DFT results

Formula	Symmetry	Case	Method	Remark	Result
ZnMgS2	P4/mmm	-	PBEsol+SOC	-	E_f -1.01 eV/atom
CaOsRuO6	P312	-	r2SCAN	doubtful	E_f -1.67 eV/atom
VTa2	I4/mmm	-	r2SCAN	-	volume 16.5 Å³/atom
ZrAu4	I4/m	-	r2SCAN+rVV10	-	DOS within ~0.4 eV of E_F 0.401 states/eV per atom
Na2AcLuS4	P2/m	-	MACE-MPA-0+D3(BJ) (machine-learned potential)	-	volume 23.1 Å³/atom
Cu2GaBSe4	I-4	-	Hartree-Fock	doubtful: it relaxed to a cell whose proportions differ from the given one's by over 8%	volume 21.9 Å³/atom
open-framework silicon (Si24)	-	+0.5% biaxial strain in the (010) plane	PBEsol	-	strain-induced change in total energy 0.534 meV/atom; mean in-plane normal stress in the tension-positive convention 0.837 GPa
CaZr2Ir2	I4/mmm	-3% biaxial strain in the (001) plane	r2SCAN	-	lowest q = 0 optical phonon frequency ν_opt (minus sign if imaginary) 100.3 1/cm